Calculated properties

When Li4CoCr3O8 in P2/m is calculated with HSE06 hybrid DFT, the calculated band gap is 3.92 eV.